Calculated properties

* hydroxylated monoclinic ZrO2 (-111) surface with a bridging OH density of 4.5 nm⁻², HfCl4 adsorbed on a full inhibitor layer of acetic acid (bound by AcOH + OH* → C2H3O2* + H2O; 4.5 per nm²), less one molecule per cell,, supercell area 1.33 nm², p_gas = 10 Pa: transition-state theory on ωB97M-V//r2SCAN+rVV10 (remark: not checked against measurements; with estimated vibrations) log10 of the equilibrium fractional coverage by the intact molecule, ignoring reactions (250 °C) 0.0
* bare TiN(100), bis(ethylcyclopentadienyl)ruthenium adsorbed on a full inhibitor layer of 1,2-ethanedithiol (bound by ethanedithiol → C2H5S2* + ½ H2; 3.4 per nm²), less one molecule per cell,, 1.78 nm² cell, gas at 10 Pa: transition-state theory on optB88-vdW//r2SCAN+rVV10 (remark: not checked against measurements; the reference layer relaxed to a lower form; with estimated vibrations) log10 of the equilibrium fractional coverage by the intact molecule, ignoring reactions (250 °C) -1.8
* bare Cu(111) surface, bis(acetylacetonato)dicarbonylruthenium adsorbed, supercell area 1.48 nm², p_gas = 10 Pa: transition-state theory on r2SCAN+rVV10 (remark: the adsorbed molecule has a nearly broken bond) log10 of the equilibrium fractional coverage by the intact molecule, ignoring reactions (250 °C) 0.0
* a-Si3N4 with an areal density of 4.3 per nm² for NH2 and 4.3 per nm² for NH, bis(cyclopentadienyl)nickel adsorbed, supercell area 1.16 nm², p_gas = 10 Pa: transition-state theory on ωB97M-V//r2SCAN+rVV10 (remark: not checked against measurements; one patch of a glass that a learned potential made; the slab has a lower form) log10 of the equilibrium fractional coverage by the intact molecule, ignoring reactions (250 °C) -5.6
* tungsten (110) surface with an ordered (2×1) oxygen adlayer in three-fold hollows at half-monolayer coverage, bis(cyclopentadienyl)ruthenium adsorbed, supercell area 1.13 nm², p_gas = 10 Pa: transition-state theory on r2SCAN+rVV10 (remark: not checked against measurements) log10 of the equilibrium fractional coverage by the intact molecule, ignoring reactions (250 °C) -5.3
* surface-hydroxylated (-111)-oriented monoclinic HfO2 carrying 2.3 terminally bound and 2.3 bridged OH per nm², HfCl4 adsorbed on a full inhibitor layer of (dimethylamino)trimethylsilane (bound by SiMe3(NMe2) + H* → SiC3H9* + C2H7N; 3.1 per nm²), less one molecule per cell,, supercell area 1.31 nm², p_gas = 10 Pa: transition-state theory on ωB97M-V//r2SCAN+rVV10 (remark: not checked against measurements; the reference layer relaxed to a lower form; with estimated vibrations) log10 of the equilibrium fractional coverage by the intact molecule, ignoring reactions (250 °C) 0.0
* clean NiAl(110) surface, MoO2Cl2 adsorbed on a full inhibitor layer of butanethiol (bound by BuSH → C4H9S* + ½ H2; 6.5 per nm²), less one molecule per cell,, supercell area 0.92 nm², p_gas = 10 Pa: transition-state theory on optB88-vdW//r2SCAN+rVV10 (remark: not checked against measurements; it binds more strongly between the inhibitors; the adsorbed precursor is ionized, so this holds only at about one per cell; the reference layer relaxed to a lower form; with estimated vibrations) log10 of the equilibrium fractional coverage by the intact molecule, ignoring reactions (400 °C) -6.0
* bare Mo(110) surface, Mo(CO)6 adsorbed on a full inhibitor layer of 3-hexyne (bound by hexyne → C6H9* + ½ H2; 3.3 per nm²), supercell area 1.54 nm², p_gas = 10 Pa: transition-state theory on r2SCAN+rVV10 (remark: not checked against measurements; with estimated vibrations) log10 of the equilibrium fractional coverage by the intact molecule, ignoring reactions (250 °C) -8.7
* α-cristobalite SiO2(101) with 4.9 NH2 per nm², methoxo(methyl)bis(methylcyclopentadienyl)hafnium adsorbed, 1.63 nm² cell, gas at 10 Pa: transition-state theory on rev-vdW-DF2//r2SCAN+rVV10 (remark: not checked against measurements; the slab has a lower form; the surface is metastable, as it has a lower form) log10 of the equilibrium fractional coverage by the intact molecule, ignoring reactions (250 °C) -7.7
* bare Pt(111) surface, H2O adsorbed on a full inhibitor layer of pyridine (bound by pyridine → C5H4N* + ½ H2; 4.2 per nm²), supercell area 1.67 nm², p_gas = 10 Pa: transition-state theory on optB88-vdW//r2SCAN+rVV10 (remark: r2SCAN+rVV10 missed its lab check on layers' densities and losses) log10 of the equilibrium fractional coverage by the intact molecule, ignoring reactions (250 °C) -8.1
* Ru(0001), with a quarter layer of O in hcp hollows (2×2), HfCl4 adsorbed on a full inhibitor layer of aniline (bound by aniline → C6H6N* + ½ H2; 4.0 per nm²), less one molecule per cell,, 1.76 nm² cell, gas at 10 Pa: transition-state theory on r2SCAN+rVV10 (remark: not checked against measurements; with estimated vibrations) log10 of the equilibrium fractional coverage by the intact molecule, ignoring reactions (250 °C) 0.0
* bare Co(0001) surface, bis(cyclopentadienyl)cobalt adsorbed on a full inhibitor layer of acetic acid (bound by AcOH → C2H3O2* + ½ H2; 6.8 per nm²), supercell area 1.47 nm², p_gas = 10 Pa: transition-state theory on rev-vdW-DF2//r2SCAN+rVV10 (remark: not checked against measurements; its electronic state is in doubt; with estimated vibrations) log10 of the equilibrium fractional coverage by the intact molecule, ignoring reactions (250 °C) -10.6
* (2×1)-reconstructed Si(100) with each dimer capped by one NH2 and one H (NH2 groups all on the same side of the row), MoOCl4 adsorbed, supercell area 1.18 nm², p_gas = 10 Pa: transition-state theory on HSE06-D3(BJ)//r2SCAN+rVV10 (remark: not checked against measurements; an electron probably moves on adsorption) log10 of the equilibrium fractional coverage by the intact molecule, ignoring reactions (250 °C) 0.0
* bare Ir(111), bis(ethylcyclopentadienyl)ruthenium adsorbed on a full inhibitor layer of (dimethylamino)trimethylsilane (bound by SiMe3(NMe2) → SiC5H14N* + ½ H2; 1.9 per nm²), less one molecule per cell,, 1.59 nm² cell, gas at 10 Pa: transition-state theory on rev-vdW-DF2//r2SCAN+rVV10 (remark: not checked against measurements; with estimated vibrations) log10 of the equilibrium fractional coverage by the intact molecule, ignoring reactions (250 °C) -4.4
* wurtzite CoO(0001) with 5.7 bridging OH per nm² (a model of cobalt's native oxide), carrying the product of O-H* + Mo(NtBu)2(NMe2)2 → O-Mo(NtBu)2(NMe2)* + HNMe2, H2 adsorbed, supercell area 1.40 nm², p_gas = 10 Pa: transition-state theory on optB88-vdW//r2SCAN+rVV10 (remark: not checked against measurements; the reference surface relaxed to a lower form; this method nearly closes the oxide's gap) log10 of the equilibrium fractional coverage by the intact molecule, ignoring reactions (250 °C) -7.1
* Si0.5Ge0.5(100) surface in which each Si–Ge dimer has OH on Si and H on Ge, with the OH alternating between the two sides of the row, tetrakis(dimethylamido)hafnium adsorbed on a full inhibitor layer of (dimethylamino)trimethylsilane (bound by SiMe3(NMe2) + H* → SiC3H9* + C2H7N; 3.3 per nm²), supercell area 1.22 nm², p_gas = 10 Pa: transition-state theory on HSE06-D3(BJ)//r2SCAN+rVV10 (remark: not checked against measurements; one random arrangement of the alloy; with estimated vibrations) log10 of the equilibrium fractional coverage by the intact molecule, ignoring reactions (250 °C) -10.1